Ti8CN3 (space group P-4m2, #115), oxygen-on-nitrogen substitution (site 1 of 2), 1 in 6 / MACE-MPA-0 (machine-learned potential) / ΔE_sub: -1.48 eV
hafnium chromium silicide HfCrSi (space group Pnma, #62) / LDA / N(E) within ~0.4 eV of E_F: 0.730 states/eV per atom
strontium selenite (SrSeO3) (space group P21/m, #11), (100) surface, 16.9 Å film / r²SCAN+D3(BJ) / IP: 5.32 eV
Au5Cu (space group P-62m), (10-10) surface, 8.5 Å film / r2SCAN / average nearest-neighbor distance: 2.724 Å / height difference between the highest and lowest nuclei in the film: 6.978 Å / shortest interatomic distance d_min: 2.698 Å
Li2IrSi3 (space group P63/mmc), (10-10) surface, 4.3 Å film / r2SCAN / surface energy γ: 0.96 J m⁻²
strontium tantalum oxide Sr6TaO8 (space group Fm-3m, #225) / TASK / N(E) within ~0.4 eV of E_F: 0.197 states/eV per atom
In2TeSe (space group R-3m) / LDA / N(E) within ~0.2 eV of E_F: 0.489 states/eV per atom / average v_F: 7.978 10⁵ m/s
intermetallic Ba2ZnIn (space group Fm-3m, #225), (110) surface, 14.5 Å film / AM05 / N(E) within ~0.2 eV of E_F: 0.856 states/eV per atom
Co7Ni2Cu (space group P3m1) / r2SCAN / N(E) within ~0.4 eV of E_F: 0.723 states/eV per atom / spin polarisation of the electronic states near the Fermi level: -63.97 % / maximum atom-resolved spin moment: 1.857 μ_B
intermetallic PtPdCu2 (space group Fm-3m, #225) / PET-OMat-S (machine-learned potential) / lowest q = 0 optical phonon frequency ν_opt (minus sign if imaginary): 128.9 cm^-1
BaLaNO (space group Pca21, #29) / HSE06 / cell volume per atom: 23.6 Å^3/atom
YbAl2Ge2 (space group P-3m1), (0001) surface, 13.5 Å film / PBEsol / computed band-gap energy: 0.00 eV